Computed values

A two-dimensional crystal of La$_2$O$_2$Bi$_2$Se$_3$S was studied in MACE-MPA-0 (machine-learned potential) (remark: doubtful: the cell and its end members may not have kept one structure), where its ΔE$_{mix}$ vs. isostructural 2D LaOBiS$_2$ and 2D LaOBiSe$_2$ equals -12.80 meV per atom.